Task: estimate the PBEsol result for In4GeP2S [I-42m, #121] (remark: doubtful: the gap is so narrow that the bands may be inverted).
Answer: hole eff. mass (directional harmonic avg.) 0.068 m0

Q: What does LDA give for Ba2CaTe3 [P-3m1, #164]?
A: The hole eff. mass (directional harmonic avg.) is 0.329 m0, the Voigt–Reuss–Hill shear modulus is 20.84 GPa, the isotropic Young's modulus in the Voigt–Reuss–Hill (VRH) scheme is 52.81 GPa, the elastic tensor component C11 is 62.85 GPa and the elastic tensor component C12 is 20.51 GPa.

Task: estimate the vdW-DF3-opt1 result for CsBeAs [P4/nmm, #129].
Answer: hole eff. mass (directional harmonic avg.) 0.271 m0, Voigt–Reuss–Hill shear modulus 20.39 GPa, isotropic Young's modulus in the Voigt–Reuss–Hill (VRH) scheme 47.60 GPa, structural energy difference relative to the C2/m form 105.7 meV per atom and isotropic Poisson ratio (VRH) 0.168

Q: What does r2SCAN give for BeAg2Br4 [I-42m, #121]?
A: The hole eff. mass (directional harmonic avg.) is 0.991 m0 and the highest Γ-point phonon frequency of the simulation cell is 470.1 cm^-1.

Q: What does PBEsol give for KRbMg2Ag2Te4 [C222, #21] (remark: doubtful)?
A: The hole eff. mass (directional harmonic avg.) is 0.800 m0.

Q: What does r2SCAN give for Ag2InBS4 [I-4]?
A: The hole eff. mass (directional harmonic avg.) is 0.781 m0.

Q: What does TASK give for MgLuNS [P4/mmm]?
A: The hole eff. mass (directional harmonic avg.) is 0.376 m0.

Q: What does HISS give for Na2MoO2Te2 [C2/c, #15] (remark: doubtful)?
A: The hole eff. mass (directional harmonic avg.) is 1.083 m0.

Task: estimate the MN15-L result for Rb2CaCdAs2 [P-4m2].
Answer: hole eff. mass (directional harmonic avg.) 0.774 m0

Q: What does r2SCAN give for CaSnPbTe3 [Imm2, #44] (remark: doubtful)?
A: The hole eff. mass (directional harmonic avg.) is 0.197 m0.

Q: What does r2SCAN give for Cd2MgSeTe2 [Imm2, #44]?
A: The hole eff. mass (directional harmonic avg.) is 0.312 m0, the Voigt–Reuss–Hill shear modulus is 14.76 GPa, the isotropic Young's modulus in the Voigt–Reuss–Hill (VRH) scheme is 39.73 GPa, the isotropic Poisson ratio (VRH) is 0.346 and the polycrystalline longitudinal sound velocity is 3.538 km/s.

Task: estimate the r2SCAN result for CaMgH2N2 [Pnnm].
Answer: hole eff. mass (directional harmonic avg.) 0.609 m0 and highest Γ-point phonon frequency of the simulation cell 3308 cm^-1

Q: What does r2SCAN give for Sr5Bi2O2 [P4/mmm, #123]?
A: The hole eff. mass (directional harmonic avg.) is 0.222 m0.

Task: estimate the OFR2 result for KRhO2 [P-3m1, #164].
Answer: hole eff. mass (directional harmonic avg.) 3.080 m0

Task: estimate the TASK result for K2Cd2STe2 [C2/m, #12].
Answer: hole eff. mass (directional harmonic avg.) 0.682 m0

Task: estimate the PBEsol result for Lu4N2Te2Se [C2/m, #12].
Answer: hole eff. mass (directional harmonic avg.) 0.288 m0, Voigt–Reuss–Hill shear modulus 38.20 GPa, isotropic Young's modulus in the Voigt–Reuss–Hill (VRH) scheme 96.83 GPa, highest Γ-point phonon frequency of the simulation cell 665.6 cm^-1, isotropic Poisson ratio (VRH) 0.267 and polycrystalline longitudinal sound velocity 3.727 km/s

Q: What does MN15-L give for Cs6Te2SeS [P3, #143]?
A: The hole eff. mass (directional harmonic avg.) is 1.464 m0.

Task: estimate the PBEsol result for BaSr2Ga3Sn3H3 [R3, #146].
Answer: hole eff. mass (directional harmonic avg.) 0.063 m0, Voigt–Reuss–Hill shear modulus 33.14 GPa, isotropic Young's modulus in the Voigt–Reuss–Hill (VRH) scheme 79.22 GPa, elastic tensor component C11 113.9 GPa and elastic tensor component C12 27.77 GPa

Q: What does PBEsol give for GaAl2PAs2 [P3m1, #156]?
A: The hole eff. mass (directional harmonic avg.) is 0.197 m0, the Voigt–Reuss–Hill shear modulus is 42.84 GPa, the isotropic Young's modulus in the Voigt–Reuss–Hill (VRH) scheme is 108.2 GPa, the elastic tensor component C11 is 141.7 GPa and the elastic tensor component C12 is 48.07 GPa.

Q: What does LDA+U give for ZnHfO3 [R-3, #148] (remark: doubtful)?
A: The hole eff. mass (directional harmonic avg.) is 1.566 m0.

Q: What does GAM give for KPN2 [Fd-3m] (remark: doubtful)?
A: The hole eff. mass (directional harmonic avg.) is 0.743 m0.

Q: What does optB88-vdW give for Ge5STe4 [C2/m] (remark: doubtful)?
A: The hole eff. mass (directional harmonic avg.) is 0.031 m0.

Q: What does PBEsol give for Zn2InNO2 [Cmc2_1, #36] (remark: doubtful: the gap is so narrow that the bands may be inverted)?
A: The hole eff. mass (directional harmonic avg.) is 0.163 m0.

Q: What does PBEsol give for Ag3Cl2At [Imm2, #44] (remark: doubtful: it relaxed to a cell whose proportions differ from the given one's by over 8%)?
A: The hole eff. mass (directional harmonic avg.) is 0.368 m0.

Q: What does r2SCAN give for Cs2TeCl4Br2 [I4/mmm]?
A: The hole eff. mass (directional harmonic avg.) is 1.498 m0.

Task: estimate the SCAN result for Rb2Li2SnO4 [C2/m].
Answer: hole eff. mass (directional harmonic avg.) 2.090 m0

Task: estimate the PBEsol result for ThTlInF6 [P-6, #174].
Answer: hole eff. mass (directional harmonic avg.) 1.366 m0 and highest Γ-point phonon frequency of the simulation cell 437.3 cm^-1

Task: estimate the r2SCAN result for K2TlTaSe4 [I-42m, #121] (remark: doubtful).
Answer: hole eff. mass (directional harmonic avg.) 1.076 m0

Task: estimate the r2SCAN result for Cs2TeCl4I2 [I4/mmm].
Answer: hole eff. mass (directional harmonic avg.) 1.938 m0 and highest Γ-point phonon frequency of the simulation cell 260.0 cm^-1

Task: estimate the LDA+U result for Ca2MoO5 [C2, #5] (remark: doubtful).
Answer: hole eff. mass (directional harmonic avg.) 2.297 m0

Task: estimate the PBEsol result for Na2CdGeS4 [I-42m, #121].
Answer: hole eff. mass (directional harmonic avg.) 1.095 m0, Voigt–Reuss–Hill shear modulus 13.46 GPa, isotropic Young's modulus in the Voigt–Reuss–Hill (VRH) scheme 35.55 GPa, elastic tensor component C11 46.77 GPa, elastic tensor component C12 25.53 GPa and elastic tensor component C13 14.24 GPa

Q: What does vdW-DF2 give for Mg6Se4TeS [Cm, #8]?
A: The hole eff. mass (directional harmonic avg.) is 0.577 m0.